Calculated properties

r2SCAN on HSE06 geometries predicts that the Ge_Al–N_i pair in aluminum nitride (AlN) (charge -1, spin 1/2, about Cs symmetry, nucleus: N with 4 Al at 1.87 to 1.90 Å, 3.24 Å from the atom with the most spin) (remark: this charge is never the stable one; in a test radical the isotropic part was over 25% off the all-electron value) has a ¹⁴N isotropic hyperfine coupling constant of 10.9 MHz and a nitrogen-14 anisotropic hyperfine parameter (A∥ − a)/2 of 1.22 MHz. PBEsol on HSE06 geometries gives the O_N–Si_B pair in boron nitride (BN) in F-43m, No. 216 (charge +1, spin 1/2, about Cs symmetry, nucleus: N with 4 B at 1.51 to 1.57 Å, 1.51 Å from the atom with the most spin, mean of 2 alike) (remark: this charge is never the stable one) a ¹⁴N isotropic hyperfine coupling constant of 3.68 MHz, a nitrogen-14 anisotropic hyperfine parameter (A∥ − a)/2 of 1.62 MHz, an e²Qq/h (¹⁴N) of 0.24 MHz and a Voronoi spin population of the atom of 0.033 electrons. DFT-HSE06 gives the Ca_Ga–Zn_Ga pair in gallium nitride (GaN) (charge -1, spin 1/2, about Cs symmetry, nucleus: N with 4 Ga at 1.93 to 1.96 Å, 2.9 Å from the atom with the most spin, mean of 2 alike) a ¹⁴N isotropic hyperfine coupling constant of 3.61 MHz, a nitrogen-14 anisotropic hyperfine parameter (A∥ − a)/2 of 2.40 MHz, an e²Qq/h (¹⁴N) of 0.22 MHz, an asymmetry parameter η of 0.30, a Voronoi spin population of the atom of 0.041 electrons and a s-projected spin magnetization within the atom's PAW sphere of 0.002 electrons.